Within ωB97X-D3(BJ), the encounter complex in the gas-phase protolytic reaction of RuF5 with CH3OH yielding Ru(CH3O)F4 and HF (2S + 1 = 4) is found to have a Ru-F distance (bond that the reaction breaks) of 1.85 Å, a Ru-F Mayer bond order (bond that the reaction breaks) of 0.83, a H-O distance (bond that the reaction breaks) of 0.97 Å, a H-O Mayer bond order (bond that the reaction breaks) of 0.93, a Ru-O distance (bond that the reaction forms) of 2.09 Å and a Ru-O Mayer bond order (bond that the reaction forms) of 0.46.
Within ωB97X-D3(BJ), the first-order saddle point on the gas-phase ligand-exchange pathway from RuH2(O)F2 + SiH4 to RuH3(O)F + SiH3F (on the S = 0 spin surface) is found to have a Ru-F distance (breaking bond) of 1.99 Å, a Ru-F Mayer bond order (breaking bond) of 0.48, a Si-H distance (breaking bond) of 1.61 Å, a Si-H Mayer bond order (breaking bond) of 0.48, a Ru-H distance (forming bond) of 1.78 Å and a Ru-H Mayer bond order (forming bond) of 0.42.
an intermediate of the gas-phase ligand exchange RuF5 + Al(CH3)2Cl → RuClF4 + Al(CH3)2F (quartet, with both the old and the new bonds) was studied in ωB97X-D3(BJ), where its Ru-F distance (bond that the reaction breaks) equals 2.13 Å, its Ru-F Mayer bond order (bond that the reaction breaks) equals 0.32, its Al-Cl distance (bond that the reaction breaks) equals 2.30 Å, its Al-Cl Mayer bond order (bond that the reaction breaks) equals 0.64, its Ru-Cl distance (bond that the reaction forms) equals 2.42 Å and its Ru-Cl Mayer bond order (bond that the reaction forms) equals 0.65.